We ran r²SCAN with semicore states on an O atom (bonded to 1 In and 2 Ga at 1.85 to 2.21 Å) in reduced-density amorphous InGaZnO₄ (ρ = 5.53 g cm⁻³) (no defects, quench #3) (remark: such values missed their lab check; a learned potential made the glass) and found that its ¹⁷O quadrupolar coupling constant C_Q is 4.28 MHz.